DFT results

Ba$_{4}$Hf$_{3}$O$_{10}$ member of the Ruddlesden-Popper homologous series, sp. gr. I4/mmm, zero external stress, indexed on the ideal Ruddlesden-Popper cell, b ≥ a; DFT-LDA (remark: the same calculation in r2SCAN+rVV10 missed its lab check; its symmetry isn't settled); relative weight of the soft mode in the phonon part of the permittivity (E ∥ a): 0.36; soft-mode share of the b-axis lattice permittivity: 0.36